Calculated properties

triclinic NaO9P3Sr [P-1] was studied in DFT-r2SCAN, where its energy offset between the first and second valence bands equals 0.01 eV.